r2SCAN gives an O atom (of a hydroxyl; neighbours In at 2.21 Å (which has 5 O), In at 2.25 Å (6 O); H at 0.968 Å; 0.97 Å from the defect) at interstitial H (charge -1; as a hydroxyl; nearest metals In at 2.6 Å, In at 2.6 Å, Zn at 2.7 Å, Zn at 2.8 Å and Zn at 3.0 Å) in amorphous InGaZnO_x (In/Ga/Zn molar ratio 2/1/2) (remark: not checked against measurements; a learned potential made the glass; it may ionize in a larger cell; metals trap two of the electrons, and in HSE06 such forms are almost never as stable as charge +1; includes a lasting rearrangement of the glass; without the cell's charged background, about 0.2 eV higher per unit of positive charge; with the core hole its sign may differ) an initial-state oxygen 1s core-electron binding energy minus its mean value in the film without defects of 0.60 eV and an initial-state chemical shift of the O 1s XPS binding energy from the same atom's defect-free value of 1.24 eV.
r2SCAN+rVV10 predicts that isolated Bi atom on a suspended pristine InSe monolayer (remark: not checked against measurements; assumes that the spin changes freely) has a through-sheet diffusion barrier from where the atom lands of 1.69 eV.
transition-state theory on rev-vdW-DF2//r2SCAN+rVV10 predicts that the reaction O-H* + Si3H8 → O-SiH(SiH3)2* + H2 on amorphous Al2O3 with 7.2 OH/nm² (1.11 nm² supercell, gas pressure 10 Pa) (remark: this method missed its lab check on sticking probabilities; a higher saddle may lie on the way; one patch of a glass that a learned potential made; other bonds change too; the slab has a lower form) has a log10(k_rev/s⁻¹) at 250 °C of 1.3 and a base-10 logarithm of the reactive sticking coefficient, 250 °C of -8.1.
RPBE on r2SCAN+rVV10 geometries predicts that single Zr atom on freestanding 1T-HfS2 monolayer with two S vacancies at nearest sites on opposite faces (remark: the same calculation in r2SCAN+rVV10 missed its lab check; includes a lasting relaxation of the sheet) has a saddle-point energy for permeation relative to the free atom of -3.43 eV and an energy at the top of the pass-through path measured from the adatom state on the pristine monolayer of 1.19 eV.
r2SCAN+rVV10 gives RuO4 adsorbed on a full inhibitor layer of 1,3-dimethylimidazol-2-ylidene (bound by IMe → C5H7N2* + ½ H2; 3.8 per nm²) on bare Ru(0001) (1.57 nm² cell) (remark: the adsorbed precursor is ionized, so this holds only at about one per cell) a minimum O(molecule)–H(inhibitor) distance of 2.08 angstrom, a h(Ru) of the precursor above the uppermost heavy atom of the unperturbed layer of 1.7 angstrom and an adsorbate net charge from Bader analysis of -0.98 e.
rev-vdW-DF2 gives MoCpCl adsorbed on Mo(110) a shortest Mo(adsorbate)–Mo(surface) bond length of 2.43 angstrom, a shortest C-Mo distance (adsorbate C, surface Mo) of 2.16 angstrom, a shortest Cl-Mo distance (adsorbate Cl, surface Mo) of 2.56 angstrom, a r(Mo–C) within the adsorbate of 2.40 angstrom, a r_max(C–C), adsorbate-internal bonds of 1.51 angstrom and a r(Mo–Cl) within the adsorbate of 2.42 angstrom.
transition-state theory on HSE06-D3(BJ)//r2SCAN+rVV10 gives the reaction N-Hf(C5H5)(NMe2)2* + NH3 + NH3 → N-Hf(C5H5)(NH2)(NMe2)* + HNMe2 + NH3 (co-reactant's ligand exchange; following N-H* + HfCp(NMe2)3 → N-Hf(C5H5)(NMe2)2* + HNMe2; the grafted Hf is bonded to one NH of the surface) on β-Si3N4(0001) surface with 6.0 NH2/nm² and 6.0 NH/nm² (A = 1.50 nm² per surface cell) (remark: r2SCAN+rVV10 missed its lab check on barriers) a lg(k/s⁻¹), adsorbed state → TS, at 100 °C of -1.0, a lg(k/s⁻¹), adsorbed state → TS, at 200 °C of 1.4, a lg(k/s⁻¹), adsorbed state → TS, at 300 °C of 3.0 and a lg(k/s⁻¹), adsorbed state → TS, at 400 °C of 4.0.
r2SCAN-D4//ωB97X-D3(BJ) gives the gas-phase dissociative electron attachment e⁻ + ZnEt2(py) → ZnEt(py)⁻ (as loosely held pieces) + C2H5 (py: pyridine) (remark: not checked against measurements) a thermochemical threshold at 0 K of 1.99 eV.
r2SCAN+rVV10 predicts that a polar o-phase (Pca21) ZrO2 (101) film with 8 layers of metal ions and vacuum on both sides (polar axis [001], NH3-covered surfaces (3 NH3/37 Å² each)) (remark: not checked against measurements; it may have no barrier to the lower form; only metastable) has a cation interlayer distance d_1,2, counted from the positive polar face of 1.615 angstrom, a cation interlayer distance d_2,3, counted from the positive polar face of 2.058 angstrom, a cation interlayer distance d_3,4, counted from the positive polar face of 1.729 angstrom, a cation interlayer distance d_4,5, counted from the positive polar face of 1.865 angstrom, a cation interlayer distance d_5,6, counted from the positive polar face of 1.859 angstrom and a cation interlayer distance d_6,7, counted from the positive polar face of 1.915 angstrom.
RPBE predicts that CrB-type HfAl [Cmcm] (remark: not checked against measurements) has a square of the intraband plasma energy along the a axis of 38.2 eV², a b-axis Drude plasma energy squared of 11.4 eV² and a cc component of the squared intraband plasma frequency, (ħω_p,cc)² of 13.4 eV².
optB88-vdW on rev-vdW-DF2 geometries predicts that an ordered monolayer of the phosphonic acid C18H39O3P (R-PO(OH)2 → RPO3H* + ½ H2, R = octadecyl) on bare Au(111) substrate (Γ = 3.92 molecules nm⁻², 2/cell) (remark: not checked against measurements; without the herringbone reconstruction) has an energy of reaction per attached molecule starting from the unfunctionalised substrate and the gas (negative if downhill) of -2.58 eV.
r2SCAN-D4//ωB97X-D3(BJ) predicts that gaseous SnF4(C2H4) (name: (ethylene)tetrafluorotin) (remark: not checked against measurements) has a vertical ionisation energy (VIE) of 11.52 eV, an adiabatic IP (cation fragments into a weakly bound complex) of 10.10 eV, an EA_vert of 0.88 eV, an adiabatic electron affinity (AEA) of 2.33 eV and an anion VDE of 3.74 eV.